Relaxed structures from a DFT study of these cases, among others:
- the reaction HF(g) → HF(surface, split or whole) on initially bare diamond(100), with symmetric dimers (2×1), after adsorbing 1.0 HF per nm²
- the removal of one surface atom as CF(g) on initially bare diamond(100), with symmetric dimers (2×1), after adsorbing 1.0 HF per nm²
- the removal of one surface atom as C(g) on bare diamond(100), with symmetric dimers (2×1)
- the reaction HF(g) → HF(surface, split or whole) on initially bare diamond(100), with symmetric dimers (2×1), after adsorbing 4.0 HF per nm²
- the removal of one surface atom as CF(g) on initially bare diamond(100), with symmetric dimers (2×1), after adsorbing 4.0 HF per nm²
- the removal of one surface atom as CF2(g) on initially bare diamond(100), with symmetric dimers (2×1), after adsorbing 4.0 HF per nm²
- the removal of one surface atom as CF4(g) on initially bare diamond(100), with symmetric dimers (2×1), after adsorbing 4.0 HF per nm²
- the reaction HF(g) → HF(surface, split or whole) on initially bare diamond(100), with symmetric dimers (2×1), after adsorbing 7.9 HF per nm²

They can include metastable forms and reference structures, such as a clean host or a free molecule. Learned potentials proposed many of the starting structures, and made any amorphous part.

The surface at one coverage (C128FH17), relaxed in r2SCAN+rVV10 with the first 64 atoms held:
146
Lattice="10.0616 0 0 0 10.0616 0 0 0 27" pbc="T T F"
H 0.001 0.067 2
H 2.516 0.067 2
H 5.032 0.066 2
H 7.547 0.067 2
H 0.001 2.549 2.038
H 2.516 2.549 2.038
H 5.032 2.549 2.038
H 7.547 2.549 2.038
H 0 5.096 2.001
H 2.516 5.096 2.001
H 5.031 5.096 2.001
H 7.546 5.096 2.001
H 0 7.579 2.038
H 2.516 7.579 2.038
H 5.031 7.579 2.038
H 7.546 7.579 2.038
C 0.001 0.481 3.013
C 2.516 0.481 3.013
C 5.032 0.481 3.013
C 7.547 0.481 3.013
C 0.001 2.103 3.038
C 2.516 2.103 3.038
C 5.032 2.103 3.038
C 7.547 2.103 3.038
C 0.001 5.511 3.013
C 2.516 5.511 3.014
C 5.031 5.511 3.014
C 7.547 5.511 3.014
C 0 7.133 3.038
C 2.516 7.133 3.038
C 5.031 7.133 3.038
C 7.547 7.133 3.038
C 1.258 0.115 3.818
C 3.774 0.115 3.818
C 6.289 0.115 3.818
C 8.805 0.115 3.818
C 1.258 5.146 3.818
C 3.774 5.146 3.818
C 6.289 5.146 3.818
C 8.804 5.146 3.818
C 1.258 2.451 3.853
C 3.774 2.451 3.853
C 6.289 2.451 3.853
C 8.805 2.451 3.853
C 1.258 7.481 3.852
C 3.774 7.481 3.853
C 6.289 7.481 3.853
C 8.804 7.481 3.853
C 1.258 3.819 4.641
C 3.774 3.819 4.641
C 6.289 3.819 4.641
C 8.804 3.819 4.641
C 1.258 8.85 4.641
C 3.774 8.85 4.641
C 6.289 8.85 4.641
C 8.804 8.85 4.641
C 1.258 1.255 4.829
C 3.774 1.255 4.829
C 6.289 1.255 4.829
C 8.805 1.255 4.829
C 1.258 6.286 4.829
C 3.774 6.286 4.83
C 6.289 6.286 4.83
C 8.804 6.286 4.83
C 0.003 3.819 5.57
C 2.516 3.82 5.563
C 5.029 3.819 5.57
C 7.547 3.82 5.566
C 0 8.851 5.564
C 2.516 8.851 5.563
C 5.032 8.851 5.564
C 7.547 8.851 5.566
C 0.002 1.259 5.684
C 2.516 1.258 5.679
C 5.03 1.259 5.684
C 7.547 1.258 5.681
C 0 6.289 5.68
C 2.516 6.289 5.679
C 5.032 6.289 5.681
C 7.547 6.289 5.681
C 2.516 2.564 6.437
C 7.547 2.564 6.44
C 0 7.595 6.439
C 2.516 7.595 6.439
C 5.032 7.595 6.439
C 7.547 7.595 6.44
C 0.01 2.562 6.453
C 5.022 2.562 6.453
C 0.001 0.013 6.596
C 2.516 0.012 6.591
C 5.031 0.013 6.596
C 7.547 0.014 6.599
C 0.001 5.045 6.596
C 2.516 5.046 6.592
C 5.031 5.045 6.596
C 7.547 5.044 6.598
C 1.284 2.567 7.296
C 3.748 2.567 7.296
C 6.288 2.566 7.28
C 8.805 2.566 7.28
C 1.258 7.596 7.276
C 3.774 7.596 7.276
C 6.289 7.597 7.278
C 8.804 7.597 7.278
C 1.259 0.013 7.529
C 3.772 0.013 7.529
C 6.288 0.014 7.539
C 8.805 0.014 7.539
C 1.259 5.045 7.531
C 3.773 5.045 7.531
C 6.288 5.045 7.538
C 8.805 5.045 7.538
C 1.271 1.377 8.309
C 3.761 1.377 8.309
C 6.287 1.375 8.327
C 8.807 1.375 8.327
C 1.274 3.712 8.34
C 3.758 3.712 8.34
C 1.258 6.405 8.322
C 3.774 6.405 8.322
C 6.289 6.405 8.325
C 8.805 6.405 8.325
C 1.259 8.743 8.349
C 3.773 8.743 8.349
C 6.288 3.711 8.351
C 8.806 3.711 8.351
C 6.289 8.742 8.351
C 8.805 8.742 8.35
C 0.011 1.845 9.002
C 5.021 1.845 9.002
C 7.547 1.839 9.017
C 0.01 3.234 9.015
C 5.021 3.234 9.015
C 7.547 3.236 9.032
C 0.001 6.869 9.012
C 2.516 6.868 9.012
C 5.031 6.869 9.012
C 7.547 6.869 9.013
C 0.001 8.265 9.028
C 2.516 8.263 9.023
C 5.03 8.265 9.028
C 7.547 8.266 9.029
C 2.516 1.738 9.117
C 2.516 3.346 9.154
H 2.516 3.728 10.175
F 2.516 1.16 10.363

The surface at one coverage (C128F4H20), relaxed in r2SCAN+rVV10 with the first 64 atoms held:
152
Lattice="10.0616 0 0 0 10.0616 0 0 0 27" pbc="T T F"
H 0.001 0.067 2
H 2.516 0.067 2
H 5.032 0.066 2
H 7.547 0.067 2
H 0.001 2.549 2.038
H 2.516 2.549 2.038
H 5.032 2.549 2.038
H 7.547 2.549 2.038
H 0 5.096 2.001
H 2.516 5.096 2.001
H 5.031 5.096 2.001
H 7.546 5.096 2.001
H 0 7.579 2.038
H 2.516 7.579 2.038
H 5.031 7.579 2.038
H 7.546 7.579 2.038
C 0.001 0.481 3.013
C 2.516 0.481 3.013
C 5.032 0.481 3.013
C 7.547 0.481 3.013
C 0.001 2.103 3.038
C 2.516 2.103 3.038
C 5.032 2.103 3.038
C 7.547 2.103 3.038
C 0.001 5.511 3.013
C 2.516 5.511 3.014
C 5.031 5.511 3.014
C 7.547 5.511 3.014
C 0 7.133 3.038
C 2.516 7.133 3.038
C 5.031 7.133 3.038
C 7.547 7.133 3.038
C 1.258 0.115 3.818
C 3.774 0.115 3.818
C 6.289 0.115 3.818
C 8.805 0.115 3.818
C 1.258 5.146 3.818
C 3.774 5.146 3.818
C 6.289 5.146 3.818
C 8.804 5.146 3.818
C 1.258 2.451 3.853
C 3.774 2.451 3.853
C 6.289 2.451 3.853
C 8.805 2.451 3.853
C 1.258 7.481 3.852
C 3.774 7.481 3.853
C 6.289 7.481 3.853
C 8.804 7.481 3.853
C 1.258 3.819 4.641
C 3.774 3.819 4.641
C 6.289 3.819 4.641
C 8.804 3.819 4.641
C 1.258 8.85 4.641
C 3.774 8.85 4.641
C 6.289 8.85 4.641
C 8.804 8.85 4.641
C 1.258 1.255 4.829
C 3.774 1.255 4.829
C 6.289 1.255 4.829
C 8.805 1.255 4.829
C 1.258 6.286 4.829
C 3.774 6.286 4.83
C 6.289 6.286 4.83
C 8.804 6.286 4.83
C 0 3.817 5.572
C 2.516 3.82 5.561
C 5.031 3.817 5.572
C 7.547 3.82 5.561
C 2.516 8.848 5.571
C 7.547 8.848 5.572
C 0.001 8.851 5.56
C 5.031 8.851 5.561
C 0.001 1.261 5.685
C 2.516 1.258 5.677
C 5.031 1.261 5.685
C 7.547 1.258 5.677
C 0 6.289 5.677
C 2.516 6.292 5.685
C 5.031 6.289 5.677
C 7.547 6.292 5.685
C 2.516 2.564 6.434
C 7.547 2.564 6.434
C 0.001 7.594 6.434
C 5.031 7.595 6.434
C 0.001 2.561 6.463
C 5.031 2.561 6.463
C 2.516 7.591 6.463
C 7.547 7.591 6.463
C 0.001 0.013 6.588
C 2.516 0.012 6.588
C 5.031 0.013 6.588
C 7.547 0.012 6.588
C 0 5.043 6.589
C 2.516 5.044 6.588
C 5.031 5.043 6.589
C 7.547 5.044 6.588
C 1.284 2.566 7.295
C 3.748 2.566 7.295
C 6.314 2.566 7.295
C 8.779 2.566 7.295
C 1.233 7.597 7.295
C 3.799 7.597 7.295
C 6.264 7.597 7.295
C 8.83 7.597 7.295
C 1.258 0.013 7.522
C 3.773 0.013 7.522
C 6.289 0.013 7.522
C 8.804 0.013 7.522
C 1.258 5.044 7.522
C 3.774 5.044 7.522
C 6.289 5.044 7.522
C 8.805 5.044 7.522
C 1.269 1.376 8.308
C 3.763 1.376 8.308
C 6.3 1.376 8.308
C 8.793 1.376 8.307
C 1.272 3.712 8.339
C 3.759 3.712 8.339
C 6.303 3.712 8.339
C 8.79 3.712 8.339
C 1.247 6.407 8.308
C 3.784 6.407 8.308
C 6.278 6.407 8.308
C 8.815 6.407 8.308
C 1.244 8.743 8.339
C 3.788 8.743 8.339
C 6.275 8.743 8.339
C 8.819 8.743 8.339
C 0 1.851 8.989
C 5.031 1.851 8.989
C 0.001 3.228 8.993
C 5.031 3.228 8.993
C 2.516 6.882 8.989
C 7.547 6.882 8.989
C 2.516 8.259 8.993
C 7.547 8.259 8.993
C 2.516 1.737 9.116
C 7.547 1.737 9.116
C 0.001 6.768 9.116
C 5.031 6.768 9.117
C 2.516 3.346 9.156
C 7.547 3.346 9.156
C 0.001 8.377 9.156
C 5.031 8.377 9.156
H 2.516 3.729 10.177
H 7.547 3.729 10.177
H 0 8.76 10.177
H 5.031 8.76 10.177
F 2.516 1.153 10.363
F 7.546 1.153 10.363
F 0 6.184 10.363
F 5.031 6.184 10.363

The surface at one coverage (C128F8H24), relaxed in r2SCAN+rVV10 with the first 64 atoms held:
160
Lattice="10.0616 0 0 0 10.0616 0 0 0 27" pbc="T T F"
H 0.001 0.067 2
H 2.516 0.067 2
H 5.032 0.066 2
H 7.547 0.067 2
H 0.001 2.549 2.038
H 2.516 2.549 2.038
H 5.032 2.549 2.038
H 7.547 2.549 2.038
H 0 5.096 2.001
H 2.516 5.096 2.001
H 5.031 5.096 2.001
H 7.546 5.096 2.001
H 0 7.579 2.038
H 2.516 7.579 2.038
H 5.031 7.579 2.038
H 7.546 7.579 2.038
C 0.001 0.481 3.013
C 2.516 0.481 3.013
C 5.032 0.481 3.013
C 7.547 0.481 3.013
C 0.001 2.103 3.038
C 2.516 2.103 3.038
C 5.032 2.103 3.038
C 7.547 2.103 3.038
C 0.001 5.511 3.013
C 2.516 5.511 3.014
C 5.031 5.511 3.014
C 7.547 5.511 3.014
C 0 7.133 3.038
C 2.516 7.133 3.038
C 5.031 7.133 3.038
C 7.547 7.133 3.038
C 1.258 0.115 3.818
C 3.774 0.115 3.818
C 6.289 0.115 3.818
C 8.805 0.115 3.818
C 1.258 5.146 3.818
C 3.774 5.146 3.818
C 6.289 5.146 3.818
C 8.804 5.146 3.818
C 1.258 2.451 3.853
C 3.774 2.451 3.853
C 6.289 2.451 3.853
C 8.805 2.451 3.853
C 1.258 7.481 3.852
C 3.774 7.481 3.853
C 6.289 7.481 3.853
C 8.804 7.481 3.853
C 1.258 3.819 4.641
C 3.774 3.819 4.641
C 6.289 3.819 4.641
C 8.804 3.819 4.641
C 1.258 8.85 4.641
C 3.774 8.85 4.641
C 6.289 8.85 4.641
C 8.804 8.85 4.641
C 1.258 1.255 4.829
C 3.774 1.255 4.829
C 6.289 1.255 4.829
C 8.805 1.255 4.829
C 1.258 6.286 4.829
C 3.774 6.286 4.83
C 6.289 6.286 4.83
C 8.804 6.286 4.83
C 0.001 3.815 5.568
C 2.516 3.817 5.567
C 5.031 3.815 5.568
C 7.547 3.817 5.567
C 0.001 8.846 5.567
C 2.516 8.848 5.567
C 5.031 8.846 5.567
C 7.547 8.848 5.567
C 0.001 1.261 5.68
C 2.516 1.262 5.681
C 5.031 1.261 5.68
C 7.547 1.262 5.681
C 0 6.291 5.68
C 2.516 6.293 5.681
C 5.031 6.291 5.68
C 7.547 6.293 5.681
C 0.001 2.558 6.459
C 2.516 2.561 6.459
C 5.031 2.558 6.459
C 7.547 2.561 6.459
C 0.001 7.589 6.459
C 2.516 7.592 6.459
C 5.031 7.589 6.459
C 7.547 7.592 6.459
C 0.001 0.011 6.575
C 2.516 0.013 6.575
C 5.031 0.011 6.575
C 7.547 0.013 6.575
C 0.001 5.042 6.575
C 2.516 5.043 6.576
C 5.031 5.042 6.576
C 7.547 5.043 6.576
C 1.258 2.562 7.312
C 3.774 2.562 7.312
C 6.289 2.562 7.312
C 8.805 2.562 7.312
C 1.258 7.593 7.312
C 3.774 7.593 7.312
C 6.289 7.593 7.312
C 8.805 7.593 7.312
C 1.258 0.012 7.5
C 3.774 0.012 7.5
C 6.289 0.012 7.5
C 8.804 0.012 7.5
C 1.258 5.043 7.5
C 3.774 5.043 7.5
C 6.289 5.043 7.501
C 8.804 5.043 7.5
C 1.254 1.371 8.294
C 3.777 1.371 8.294
C 6.285 1.371 8.294
C 8.808 1.371 8.294
C 1.262 3.714 8.318
C 3.77 3.714 8.318
C 6.293 3.714 8.319
C 8.801 3.714 8.318
C 1.254 6.401 8.294
C 3.777 6.402 8.294
C 6.285 6.401 8.294
C 8.808 6.402 8.294
C 1.262 8.745 8.318
C 3.77 8.745 8.318
C 6.293 8.745 8.318
C 8.801 8.745 8.318
C 0.001 1.728 9.116
C 2.516 1.735 9.09
C 5.031 1.728 9.116
C 7.547 1.735 9.09
C 0.001 3.339 9.108
C 2.516 3.343 9.133
C 5.031 3.339 9.108
C 7.547 3.343 9.133
C 0.001 6.76 9.116
C 2.516 6.766 9.09
C 5.031 6.76 9.116
C 7.547 6.766 9.09
C 0.001 8.37 9.108
C 2.516 8.374 9.133
C 5.031 8.37 9.108
C 7.547 8.374 9.133
H 0.001 1.326 10.127
H 5.032 1.326 10.127
H 0.001 6.357 10.127
H 5.032 6.357 10.127
H 2.516 3.724 10.152
H 7.547 3.724 10.152
H 2.516 8.755 10.152
H 7.547 8.755 10.152
F 2.516 1.174 10.356
F 7.547 1.175 10.356
F 0.001 3.872 10.384
F 5.031 3.872 10.384
F 2.516 6.206 10.356
F 7.547 6.206 10.356
F 0.001 8.903 10.384
F 5.031 8.903 10.384

The surface at one coverage (C128F12H28), relaxed in r2SCAN+rVV10 with the first 64 atoms held:
168
Lattice="10.0616 0 0 0 10.0616 0 0 0 27" pbc="T T F"
H 0.001 0.067 2
H 2.516 0.067 2
H 5.032 0.066 2
H 7.547 0.067 2
H 0.001 2.549 2.038
H 2.516 2.549 2.038
H 5.032 2.549 2.038
H 7.547 2.549 2.038
H 0 5.096 2.001
H 2.516 5.096 2.001
H 5.031 5.096 2.001
H 7.546 5.096 2.001
H 0 7.579 2.038
H 2.516 7.579 2.038
H 5.031 7.579 2.038
H 7.546 7.579 2.038
C 0.001 0.481 3.013
C 2.516 0.481 3.013
C 5.032 0.481 3.013
C 7.547 0.481 3.013
C 0.001 2.103 3.038
C 2.516 2.103 3.038
C 5.032 2.103 3.038
C 7.547 2.103 3.038
C 0.001 5.511 3.013
C 2.516 5.511 3.014
C 5.031 5.511 3.014
C 7.547 5.511 3.014
C 0 7.133 3.038
C 2.516 7.133 3.038
C 5.031 7.133 3.038
C 7.547 7.133 3.038
C 1.258 0.115 3.818
C 3.774 0.115 3.818
C 6.289 0.115 3.818
C 8.805 0.115 3.818
C 1.258 5.146 3.818
C 3.774 5.146 3.818
C 6.289 5.146 3.818
C 8.804 5.146 3.818
C 1.258 2.451 3.853
C 3.774 2.451 3.853
C 6.289 2.451 3.853
C 8.805 2.451 3.853
C 1.258 7.481 3.852
C 3.774 7.481 3.853
C 6.289 7.481 3.853
C 8.804 7.481 3.853
C 1.258 3.819 4.641
C 3.774 3.819 4.641
C 6.289 3.819 4.641
C 8.804 3.819 4.641
C 1.258 8.85 4.641
C 3.774 8.85 4.641
C 6.289 8.85 4.641
C 8.804 8.85 4.641
C 1.258 1.255 4.829
C 3.774 1.255 4.829
C 6.289 1.255 4.829
C 8.805 1.255 4.829
C 1.258 6.286 4.829
C 3.774 6.286 4.83
C 6.289 6.286 4.83
C 8.804 6.286 4.83
C 0.001 3.815 5.567
C 2.516 3.817 5.567
C 5.031 3.815 5.568
C 7.547 3.817 5.567
C 0.001 8.846 5.567
C 2.516 8.847 5.567
C 5.031 8.845 5.567
C 7.547 8.848 5.567
C 0.001 1.261 5.68
C 2.516 1.262 5.681
C 5.031 1.26 5.68
C 7.547 1.262 5.68
C 0 6.291 5.68
C 2.516 6.293 5.681
C 5.031 6.291 5.681
C 7.547 6.293 5.681
C 0 2.558 6.459
C 2.516 2.561 6.459
C 5.031 2.557 6.459
C 7.546 2.561 6.459
C 0.001 7.589 6.458
C 2.517 7.592 6.459
C 5.031 7.588 6.459
C 7.546 7.592 6.459
C 0.001 0.011 6.575
C 2.516 0.013 6.575
C 5.031 0.01 6.575
C 7.546 0.013 6.575
C 0 5.041 6.575
C 2.516 5.043 6.576
C 5.031 5.041 6.576
C 7.546 5.043 6.576
C 1.258 2.563 7.312
C 3.773 2.562 7.312
C 6.289 2.562 7.312
C 8.804 2.563 7.311
C 1.259 7.592 7.31
C 3.774 7.591 7.313
C 6.289 7.591 7.312
C 8.805 7.593 7.311
C 1.258 0.014 7.499
C 3.773 0.012 7.5
C 6.289 0.012 7.5
C 8.805 0.014 7.499
C 1.258 5.042 7.5
C 3.774 5.042 7.502
C 6.289 5.042 7.502
C 8.804 5.042 7.5
C 1.254 1.372 8.293
C 3.778 1.37 8.294
C 6.285 1.37 8.294
C 8.808 1.373 8.293
C 1.262 3.714 8.319
C 3.77 3.712 8.318
C 6.293 3.712 8.319
C 8.799 3.714 8.319
C 1.256 6.402 8.292
C 3.779 6.401 8.296
C 6.284 6.401 8.296
C 8.808 6.402 8.291
C 1.264 8.746 8.318
C 3.77 8.744 8.317
C 6.292 8.744 8.316
C 8.799 8.748 8.32
C 0 1.731 9.115
C 2.516 1.734 9.09
C 5.031 1.727 9.116
C 7.547 1.734 9.089
C 0 3.341 9.107
C 2.516 3.343 9.134
C 5.031 3.337 9.109
C 7.546 3.342 9.135
C 0.001 6.758 9.114
C 2.517 6.763 9.092
C 5.031 6.758 9.122
C 7.547 6.765 9.088
C 0.002 8.363 9.089
C 2.518 8.373 9.133
C 5.031 8.368 9.109
C 7.544 8.373 9.132
H 0 1.335 10.128
H 5.032 1.325 10.127
H 0.005 6.344 10.122
H 5.032 6.363 10.138
H 2.518 3.726 10.153
H 7.54 3.717 10.156
H 2.526 8.755 10.152
H 7.524 8.756 10.151
F 2.512 1.169 10.353
F 7.552 1.166 10.351
F 5.028 3.87 10.379
F 10.059 3.876 10.381
F 2.507 6.206 10.353
F 7.563 6.207 10.353
F 0.019 8.925 10.393
F 5.032 8.911 10.378
H 9.341 8.39 11.736
H 5.961 5.303 12.316
F 5.324 5.992 12.276
F 7.232 4.222 12.382
H 8.038 4.716 12.508
F 8.895 8.048 12.493
F 9.306 5.59 12.673
H 9.12 6.525 12.653

The surface at one coverage (C128F16H32), relaxed in r2SCAN+rVV10 with the first 64 atoms held:
176
Lattice="10.0616 0 0 0 10.0616 0 0 0 27" pbc="T T F"
H 0.001 0.067 2
H 2.516 0.067 2
H 5.032 0.066 2
H 7.547 0.067 2
H 0.001 2.549 2.038
H 2.516 2.549 2.038
H 5.032 2.549 2.038
H 7.547 2.549 2.038
H 0 5.096 2.001
H 2.516 5.096 2.001
H 5.031 5.096 2.001
H 7.546 5.096 2.001
H 0 7.579 2.038
H 2.516 7.579 2.038
H 5.031 7.579 2.038
H 7.546 7.579 2.038
C 0.001 0.481 3.013
C 2.516 0.481 3.013
C 5.032 0.481 3.013
C 7.547 0.481 3.013
C 0.001 2.103 3.038
C 2.516 2.103 3.038
C 5.032 2.103 3.038
C 7.547 2.103 3.038
C 0.001 5.511 3.013
C 2.516 5.511 3.014
C 5.031 5.511 3.014
C 7.547 5.511 3.014
C 0 7.133 3.038
C 2.516 7.133 3.038
C 5.031 7.133 3.038
C 7.547 7.133 3.038
C 1.258 0.115 3.818
C 3.774 0.115 3.818
C 6.289 0.115 3.818
C 8.805 0.115 3.818
C 1.258 5.146 3.818
C 3.774 5.146 3.818
C 6.289 5.146 3.818
C 8.804 5.146 3.818
C 1.258 2.451 3.853
C 3.774 2.451 3.853
C 6.289 2.451 3.853
C 8.805 2.451 3.853
C 1.258 7.481 3.852
C 3.774 7.481 3.853
C 6.289 7.481 3.853
C 8.804 7.481 3.853
C 1.258 3.819 4.641
C 3.774 3.819 4.641
C 6.289 3.819 4.641
C 8.804 3.819 4.641
C 1.258 8.85 4.641
C 3.774 8.85 4.641
C 6.289 8.85 4.641
C 8.804 8.85 4.641
C 1.258 1.255 4.829
C 3.774 1.255 4.829
C 6.289 1.255 4.829
C 8.805 1.255 4.829
C 1.258 6.286 4.829
C 3.774 6.286 4.83
C 6.289 6.286 4.83
C 8.804 6.286 4.83
C 0.001 3.817 5.57
C 2.515 3.817 5.567
C 5.031 3.815 5.567
C 7.547 3.817 5.566
C 0.001 8.845 5.566
C 2.516 8.846 5.567
C 5.031 8.846 5.566
C 7.546 8.846 5.567
C 0.001 1.261 5.683
C 2.515 1.261 5.68
C 5.031 1.26 5.68
C 7.548 1.261 5.679
C 0.001 6.293 5.68
C 2.516 6.293 5.681
C 5.031 6.292 5.679
C 7.546 6.293 5.681
C 0.001 2.561 6.465
C 2.516 2.56 6.457
C 5.03 2.558 6.459
C 7.547 2.56 6.456
C 0.001 7.59 6.459
C 2.516 7.59 6.462
C 5.031 7.59 6.457
C 7.547 7.591 6.461
C 0.001 0.009 6.575
C 2.516 0.01 6.574
C 5.031 0.009 6.573
C 7.547 0.011 6.573
C 0.001 5.045 6.577
C 2.516 5.043 6.576
C 5.031 5.043 6.573
C 7.547 5.043 6.575
C 1.262 2.561 7.318
C 3.77 2.56 7.31
C 6.291 2.559 7.309
C 8.8 2.56 7.315
C 1.258 7.59 7.313
C 3.777 7.592 7.314
C 6.285 7.593 7.312
C 8.805 7.591 7.312
C 1.258 0.007 7.499
C 3.773 0.009 7.497
C 6.289 0.009 7.496
C 8.804 0.007 7.498
C 3.774 5.043 7.498
C 6.288 5.045 7.496
C 1.258 5.051 7.504
C 8.805 5.052 7.501
C 1.256 1.364 8.295
C 3.779 1.366 8.288
C 6.282 1.366 8.289
C 8.808 1.364 8.295
C 1.26 3.723 8.325
C 3.78 3.712 8.312
C 6.28 3.714 8.31
C 8.804 3.724 8.321
C 1.26 6.408 8.299
C 3.77 6.4 8.295
C 6.293 6.401 8.293
C 8.804 6.409 8.298
C 1.263 8.739 8.318
C 3.768 8.744 8.319
C 6.294 8.745 8.317
C 8.8 8.74 8.316
C 0.001 1.72 9.117
C 2.52 1.719 9.086
C 5.031 1.724 9.114
C 7.542 1.723 9.082
C 0 3.331 9.118
C 2.527 3.345 9.111
C 5.03 3.338 9.133
C 7.536 3.342 9.089
C 0 6.756 9.112
C 2.517 6.755 9.121
C 5.032 6.753 9.086
C 7.547 6.759 9.117
C 0.001 8.367 9.105
C 2.516 8.37 9.14
C 5.032 8.38 9.104
C 7.547 8.374 9.137
H 0.007 1.308 10.124
H 5.028 1.286 10.108
H 5.025 3.755 10.137
H 2.511 6.324 10.12
H 7.547 6.324 10.116
H 0.01 6.362 10.128
H 2.512 8.783 10.145
H 7.551 8.792 10.141
F 2.526 1.201 10.362
F 7.542 1.232 10.369
F 2.571 3.823 10.395
F 7.481 3.838 10.4
F 10.049 3.854 10.397
F 5.038 6.232 10.359
F 5.036 8.874 10.388
F 10.059 8.915 10.375
H 8.155 3.154 11.782
F 1.12 6.681 12.033
F 4.862 2.143 12.258
F 0.525 1.593 12.412
F 8.076 9.459 12.369
H 9.788 2.113 12.521
H 0.784 7.418 12.52
H 3.956 2.283 12.589
F 8.453 2.836 12.618
H 1.848 2.19 12.831
H 7.379 9.934 12.836
H 5.726 1.196 13.039
H 9.434 9.004 12.985
F 2.666 2.548 13.186
F 0.189 8.66 13.331
F 6.28 0.584 13.534
